## hexagonal GaN (P63mc) in which Ge substitutes for 2.08% of the Ga (dopant concentration 9.2×10²⁰ cm⁻³), periodically repeated neutral dopants, lattice constants fixed at the undoped r2SCAN values, no SOC
TASK on r2SCAN geometries results
remark: not checked against measurements
Fermi level position above the CBM (pristine host, same electron density, compensating jellium): 1.161 eV

## Ta (Im-3m), free-standing 1.81 nm thick (111) film, 19 atomic layers
DFT (r2SCAN) results
remark: this method missed its lab check on elements' work functions; magnetic here, unlike the bulk, perhaps spuriously
work function Φ: 3.88 eV

## decomposition SiCl3I* → SiCl3* + I* over MnP-structured RhSi (011), Si termination, axes b < a < c
optB88-vdW//rev-vdW-DF2 results
remark: the same calculation in rev-vdW-DF2 missed its lab check; only an estimate, as no saddle converged
intrinsic activation energy of the surface step, from the adsorbed reactant: 0.22 eV
Ea,app (from the gas-phase reactant): -0.54 eV

## a-MoO3 with 4.1 OH/nm² (Mo native oxide model), MoO2Cl2 adsorbed on a full inhibitor layer of (dimethylamino)trimethylsilane (bound by SiMe3(NMe2) + H* → SiC3H9* + C2H7N; 2.7 per nm²), less one molecule per cell,, A = 1.46 nm² per cell
transition-state theory on rev-vdW-DF2//r2SCAN+rVV10 results
remark: not checked against measurements; one patch of a glass that a learned potential made; with estimated vibrations
Arrhenius activation energy Ea,des for desorption of the intact molecule, T = 400 °C: 0.72 eV
base-10 logarithm of the rate constant for desorption of the intact molecule in s⁻¹ at 250 °C: 11.2
base-10 logarithm of the rate constant for desorption of the intact molecule in s⁻¹ at 400 °C: 12.8

## reaction Zn(hfac)* → Zn* + hfac* on Rh(111), hfac: hexafluoroacetylacetonate
harmonic transition-state theory on rev-vdW-DF2 results
remark: this method missed its lab check on barriers
base-10 logarithm of the forward reaction rate constant in s⁻¹ at 200 °C: 10.8
base-10 logarithm of the forward reaction rate constant in s⁻¹ at 300 °C: 11.2
base-10 logarithm of the forward reaction rate constant in s⁻¹ at 400 °C: 11.4
log10 kb (s⁻¹ per site, unit coverages) at 300 °C: 11.2

## gas-phase reaction Rh(hfac)(chd) → Rh(chd) + hfac, chd: 1,3-cyclohexadiene, hfac: hexafluoroacetylacetonato
ωB97M-V//PBE0-D3(BJ) results
remark: not checked against measurements; unsure, as CCSD(T) disagrees; a structure keeps a stray imaginary mode
bond dissociation energy at 298 K (as an enthalpy): 471.2 kJ mol⁻¹
Gibbs free energy of reaction at 298 K and 1 bar: 402 kJ mol⁻¹
Gibbs free energy of reaction at 500 K and 1 bar: 353 kJ mol⁻¹
Gibbs free energy of reaction at 700 K and 1 bar: 305 kJ mol⁻¹

## amorphous ternary oxide containing indium and gallium in a mole ratio of 2 to 1, In atom (neighbours O at 2.16, 2.16, 2.20, 2.23, 2.27 and 2.27 Å; nearest metal In at 3.12 Å; 5.22 Å from the defect) at an O vacancy (charge +1; the missing O was bonded to 4 In; nearest metals In at 2.1 Å, In at 2.1 Å, In at 2.4 Å, In at 2.4 Å and Ga at 3.8 Å)
DFT (r2SCAN) results
remark: a learned potential made the glass; it may ionize in a larger cell
local s spin magnetization inside the PAW sphere: 0.002 electrons
atomic p spin population (PAW sphere): 0.001 electrons
d-projected spin population within the atomic PAW sphere: 0.000 electrons

## amorphous Si3N4 with 4.3 NH2 and 4.3 NH per nm², reaction C2F3O2* + H2 → CF3COOH + H* at a full inhibitor layer of CF3COOH (bound by CF3COOH + NH2* → C2O2F3* + NH3; 3.4 per nm²), 1.16 nm² cell, gas at 10 Pa
transition-state theory on ωB97M-V//r2SCAN+rVV10 results
remark: r2SCAN+rVV10 missed its lab check on layers' densities and losses; its edge-sharing tetrahedra may be unusually reactive; one patch of a glass that a learned potential made; the loss may only thin the layer; the slab has a lower form
log10 of the net rate per site in s⁻¹ at 150 °C, ignoring competing reactions: -23.3
log10 of the net rate per site in s⁻¹ at 250 °C, ignoring competing reactions: -18.4
log10 of the net rate per site in s⁻¹ at 350 °C, ignoring competing reactions: -15.1
log10 of the net rate per site in s⁻¹ at 450 °C, ignoring competing reactions: -12.7

## gas-phase dissociation AlMe2Ph⁻ → AlMePh⁻ + CH3
ωB97M-V//ωB97X-D3(BJ) results
remark: not checked against measurements
energy of dissociation at 0 K: 2.52 eV

## gaseous AgO, name: silver monoxide
ωB97M-V//ωB97X-D3(BJ) results
Ag 5s contribution to the orbital occupied by the extra electron at the optimized anion geometry: 76 %
O 2p contribution to the orbital occupied by the extra electron at the optimized anion geometry: 6 %
portion of the geometry-optimised anion's extra-electron orbital falling outside the shells occupied in the free atoms: 16 %
r.m.s. radius of the attached electron's orbital in the geometry-optimised anion: 2.3 angstrom

## bare α-quartz SiO2(0001), closed by siloxane bridges, band of the Hf-Cl stretch of Cl bonded to Hf (one mode per cell) at the reacting site after the step HfCl4 → HfCl3* + Cl*, 1.4 nm² cell
r2SCAN+rVV10 results
remark: the product may have lower forms
⟨d⟩ of the stretching bonds: 2.305 angstrom
longitudinal Cartesian force constant between the bonded atoms: 15.1 eV/Å²

## Cu(111) (clean surface), ethanethiol adsorbed, 10 Pa gas pressure, 0.88 nm² cell
transition-state theory on rev-vdW-DF2//r2SCAN+rVV10 results
remark: this method missed its lab check on desorption
log10 θeq of the intact molecule at 250 °C, neglecting reactions: -5.7

## SiH2I* decomposition to SiHI* + H* on the Si termination of C49-TiSi2(021) in the a < c < b cell setting
harmonic transition-state theory on optB88-vdW//rev-vdW-DF2 results
remark: the same calculation in rev-vdW-DF2 missed its lab check on barriers
base-10 logarithm of the forward reaction rate constant in s⁻¹ at 200 °C: 9.3
base-10 logarithm of the forward reaction rate constant in s⁻¹ at 300 °C: 10.0
base-10 logarithm of the forward reaction rate constant in s⁻¹ at 400 °C: 10.5
log10 kb (s⁻¹ per site, unit coverages) at 300 °C: 8.2

## c-elemental silicon, Ni–C complex (Ni_i–C_Si), charge 0, atom: Ni with 7 Si at 2.26 to 2.92 Å, part of the defect
HSE06 ΔSCF on r2SCAN geometries results
remark: such values missed their lab check, which had only other elements; one k-point can split like atoms by about 0.3 eV
Ni 2p binding energy minus that of interstitial nickel in charge state 0: 0.12 eV

## C-H bond scission in adsorbed CH to give C* + H* on Co/Si-terminated CoSi(100)
harmonic transition-state theory on RPBE//rev-vdW-DF2 results
base-10 logarithm of the forward reaction rate constant in s⁻¹ at 200 °C: -5.2
base-10 logarithm of the forward reaction rate constant in s⁻¹ at 300 °C: -1.9
base-10 logarithm of the forward reaction rate constant in s⁻¹ at 400 °C: 0.4

## amorphous InGaZnO4 (cooled at 270 K/ps), O atom (bonded to 2 Ga and 1 Zn; 3.68 Å from the defect) at an O vacancy (charge 0; the missing O was bonded to 1 In and 2 Zn; nearest metals Zn at 1.4 Å, In at 1.7 Å, Zn at 1.8 Å, In at 3.2 Å and Zn at 3.5 Å)
LAK on r2SCAN geometries results
remark: such values missed their lab check; a learned potential made the glass; the structure isn't a minimum in HSE06
¹⁷O quadrupolar coupling constant C_Q: 4.47 MHz

## a C dangling bond (backed by three C, a C on a Si site of the top layer) near the interface of SiO2 on the polar faces of 4H-SiC (model 4), 0.9 Å into the 4H-SiC from interface 1, the Si face, (0001), of 4H-SiC against SiO2, total charge 0, reaction: C• + H2O → C-OH + H
RPBE results
remark: one path at one site in one model; not checked against measurements
forward activation energy: 2.25 eV
Ea,rev: 0.61 eV
energy of the final state relative to the initial state: 1.64 eV

## GaN (P63mc) with Si on 2.78% of the N sites (1.2×10²¹ cm⁻³), periodic array of neutral dopants, at the undoped r2SCAN lattice, no spin-orbit coupling
DFT (r2SCAN) results
remark: not checked against measurements; the valence band edge is ill-defined
calculated mean energy of the second-lowest majority-spin impurity band in the gap (above the valence band edge): 0.72 eV
calculated bottom of the second-lowest majority-spin impurity band in the gap (above the valence band edge): 0.62 eV
calculated top of the second-lowest majority-spin impurity band in the gap (above the valence band edge): 0.960 eV
filling of the second-lowest majority-spin impurity band in the gap: 100 %
share on Si of the second-lowest majority-spin impurity band in the gap: 21 %
contribution of the neighbors of Si to the second-lowest majority-spin impurity band in the gap: 25 %

## gas-phase dissociative electron attachment e⁻ + W(O)Me → WO⁻ + CH3
ωB97M-V//ωB97X-D3(BJ) results
remark: not checked against measurements
thermochemical onset at 0 K: 1.68 eV

## tetragonal ZrO2 (P42/nmc) whose cation sites are 12.5% Gd and 6.25% Si and whose O sites are 3.12% vacant for charge compensation, fully relaxed Zr26Gd4Si2O62 supercell, one special quasi-random structure
r2SCAN+rVV10 results
remark: not checked against measurements; the tetragonal cell is distorted, and is tetragonal only on average
average high-frequency dielectric constant ε∞: 4.85

## reaction MoF6(g) + 2 NH3(g) → Mo(s) + N2(g) + 6 HF(g)
optB88-vdW//rev-vdW-DF2 results
remark: this method missed its lab check, putting depositions too far uphill
ΔE_elec of reaction: 3.42 eV
thermodynamic driving force as ΔG of reaction at 200 °C, each gas at 1 bar: 0.52 eV
thermodynamic driving force as ΔG of reaction at 300 °C, each gas at 1 bar: -0.04 eV
thermodynamic driving force as ΔG of reaction at 400 °C, each gas at 1 bar: -0.59 eV

## gas-phase reaction TiCpF3 → TiCpF2 + F
ωB97M(2)//PBE0-D3(BJ) results
bond dissociation energy at 298 K (as an enthalpy): 517.2 kJ mol⁻¹

## unsupported (-111) nanosheet comprising 6 cationic layers of m-HfO2 (P21/c), bare slab, 2 In_Hf + 1 V_O per 44 Å² cell, In in the 2nd cation layer
r2SCAN+rVV10 results
remark: not checked against measurements
average effective coordination number of In: 5.9
average length of the bonds formed by indium: 2.154 angstrom
⟨q_Bader⟩ of In: 1.96 e
closest In···In contact distance: 3.26 angstrom
shortest In–vacancy distance d(In–V_O): 2.09 angstrom
mean change of the bond vectors well away from the dopants: 0.01 angstrom

## an isolated pair of neutral F and Cd atoms, lowest electronic state found, spin-unrestricted
scalar-relativistic ωB97M-V results
remark: unlike r2SCAN's
difference between the numbers of majority- and minority-spin electrons at 0.25 Å: 1
difference between the numbers of majority- and minority-spin electrons at 0.3 Å: 1